Simulation summary

ZnInGaO4 (R3m), Al on Ga's site, ordered model, neutral, 1e20 defects/cm³, averaged over directions
functional: r2SCAN + T-matrix and Boltzmann transport
remark: this method missed its lab check; the real, disordered material conducts heat much less well
lattice thermal conductivity (LTC) at T = 200 K: 41.6 W/m-K
lattice thermal conductivity (LTC) at T = 400 K: 16.8 W/m-K
lattice thermal conductivity (LTC) at T = 600 K: 10.6 W/m-K

zinc blende gallium arsenide (F4̄3m), boron incorporated on the arsenic sublattice, 1E20 defects/cc, defect charge -2, free-carrier scattering off
functional: HSE06 (partly with r2SCAN force constants) + T-matrix and Boltzmann transport
remark: the same calculation in r2SCAN missed its lab check on dopants that give free carriers; the defect's scattering is probably a little low
lattice thermal conductivity (LTC) at T = 200 K: 50.5 W/m-K
lattice thermal conductivity (LTC) at T = 400 K: 26.0 W/m-K
lattice thermal conductivity (LTC) at T = 600 K: 17.4 W/m-K

cubic boron nitride, sodium incorporated on the boron sublattice, 1E20 defects/cc, defect charge -2, free-carrier scattering off
functional: PBEsol (partly with r2SCAN force constants) + T-matrix and Boltzmann transport
remark: the same calculation in r2SCAN missed its lab check on dopants that give free carriers; the defect's scattering is probably a little low
lattice thermal conductivity (LTC) at T = 200 K: 607 W/m-K
lattice thermal conductivity (LTC) at T = 400 K: 299 W/m-K
lattice thermal conductivity (LTC) at T = 600 K: 248 W/m-K

4H-SiC (P63mc), Bi on Si's site, 4H polytype, hexagonal (h) Si site, charge +1, no free-carrier scattering, 1e20 defects/cm³, averaged over directions
functional: r2SCAN + T-matrix and Boltzmann transport
remark: this method missed its lab check on dopants that give free carriers; the defect's scattering is probably a little low
lattice thermal conductivity (LTC) at T = 200 K: 178 W/m-K
lattice thermal conductivity (LTC) at T = 400 K: 109 W/m-K
lattice thermal conductivity (LTC) at T = 600 K: 80.2 W/m-K

wurtzite indium nitride, arsenic incorporated on the indium sublattice, +2 charge state, 1 × 10²⁰ defects per cm³, excluding scattering by free carriers, isotropic average
functional: HSE06 (partly with r2SCAN force constants) + T-matrix and Boltzmann transport
remark: the same calculation in r2SCAN missed its lab check on dopants that give free carriers; the defect's scattering is probably a little low
lattice thermal conductivity (LTC) at T = 200 K: 104 W/m-K
lattice thermal conductivity (LTC) at T = 400 K: 52.8 W/m-K
lattice thermal conductivity (LTC) at T = 600 K: 36.2 W/m-K

cubic indium phosphide (F4̄3m), carbon incorporated on the indium sublattice, neutral charge state, spin S = 1/2, off-site relaxation of carbon, concentration 1x10^20 cm^-3
functional: HSE06 (partly with r2SCAN force constants) + T-matrix and Boltzmann transport
remark: the same calculation in r2SCAN missed its lab check; leaves out scattering by the defect's spin or reorientation
lattice thermal conductivity (LTC) at T = 200 K: 31.7 W/m-K
lattice thermal conductivity (LTC) at T = 400 K: 18.9 W/m-K
lattice thermal conductivity (LTC) at T = 600 K: 13.8 W/m-K

α-alumina, lead incorporated on the aluminum sublattice, +1 charge state, 1 × 10²⁰ defects per cm³, excluding scattering by free carriers, isotropic average
functional: r2SCAN + T-matrix and Boltzmann transport
remark: this method missed its lab check on dopants that give free carriers; the defect's scattering is probably a little low; may not be converged in the phonon mesh
lattice thermal conductivity (LTC) at T = 200 K: 38.2 W/m-K
lattice thermal conductivity (LTC) at T = 400 K: 19.8 W/m-K
lattice thermal conductivity (LTC) at T = 600 K: 13.9 W/m-K

zinc-blende BP (F-43m), O on P's site, neutral, 1 unpaired electron, 1e20 defects/cm³
functional: PBEsol (partly with r2SCAN force constants) + T-matrix and Boltzmann transport
remark: the same calculation in r2SCAN missed its lab check; leaves out scattering by the defect's spin or reorientation; from a small supercell, whose images affect the defect strongly
lattice thermal conductivity (LTC) at T = 200 K: 381 W/m-K
lattice thermal conductivity (LTC) at T = 400 K: 180 W/m-K
lattice thermal conductivity (LTC) at T = 600 K: 126 W/m-K